Calculated properties

## TaHfScO6 (P4_2nm, No. 102)
GGA-PBEsol results
V/N: 12.0 Å³ per atom